Calculated properties

Substitutional germanium on the arsenic site (Ge_As) (next to 3 Ga and 1 In) in In₂GaSbAs₂ in P3m1 (1 in 8) was studied in PBEsol, where its mean density of states in a window of roughly ±0.4 eV centred on EF equals 0.131 states/eV per atom. Substitutional silicon on the aluminum site (Si_Al) (site 3 of 3) in ScAlN₂ in Cm (1 in 9) was studied in optB86b-vdW, where its calculated largest gap near EF equals 0.844 eV and its calculated electronic gap between occupied and empty levels equals 0.000 eV. the (11-20) Sn₃SSeTe surface in P3m1 (6.4 Å film) was studied in r2SCAN, where its surface energy σ equals 0.32 J/m2. Within LDA, Ga₄AlP₅ in R3m (remark: doubtful: it includes the strain energy of another functional's geometry) is found to have a formation energy of -0.44 eV per atom. the (10-10) AlCu surface in R-3m (6.3 Å film) was studied in EAM (force field), where its surface energy σ equals 1.39 J/m2. Within r2SCAN, substitutional strontium on the lanthanum site (Sr_La) in LaHg₂ in P6/mmm (under -3% of biaxial strain in the (0001) plane, 1 in 12) is found to have a mean density of states in a window of roughly ±0.4 eV centred on EF of 0.702 states/eV per atom. Within LDA, the (11-20) AgCrS₂ surface in R3m (5.2 Å film) is found to have a net magnetic moment μ of 0.75 Bohr magnetons per atom. A neutral platinum monovacancy (V_Pt) in Cr3Si-type Nb₃Pt (32-atom cell, Nb-rich) was studied in r2SCAN, where its formation energy equals 3.06 eV. Within PBEsol, the (110) NbAs surface in I4₁md (3.6 Å film) is found to have a vacuum work function of 4.35 eV. SnSi3C2Ge2 in R3m was studied in PBEsol, where its mean density of states in a window of roughly ±0.4 eV centred on EF equals 0.140 states/eV per atom. the (11-20) RbLiO surface in P6₃/mmc (5.1 Å film) was studied in LDA, where its valence band maximum below the vacuum level equals 2.95 eV. A 2D sheet of ScInNb₂S₄Se₄ in Cm (1 layer) was studied in PBE+D3(BJ), where its mean density of states in a window of roughly ±0.2 eV centred on EF equals 0.177 states/eV per atom.